Simulation summary

At the LAK level, InGa₅P₂Sb₄ (space group #156) (+0.75% equibiaxial strain in (0001)) shows a calculated band gap of 0.0 eV. According to HSE, LiNa₂VSe₄ (space group #121) has a calculated band gap of 1.7 eV. At the r²SCAN level, MnFe₃Co₂Pd₂ (space group #38) (at 15 gigapascals) shows a calculated band gap of 0.0 eV. At the BEEF-vdW level, VFe₂S₄ (space group #8) shows a calculated band gap of 0.0 eV. According to HSE, Zn₂SSe (space group #8) (ordered Cm structure with 61% unlike-atom pairs) has a calculated band gap of 2.8 eV. At the PBEsol+DMFT level, LiNbOsSn (space group #216) shows a calculated band gap of 0.4 eV. According to DD-RSH-CAM, CaPbMo₂O₈ (space group #82) has a calculated band gap of 5.0 eV. At the LDA level, Lu₄InGaN₂ (space group #187) shows a calculated band gap of 0.0 eV.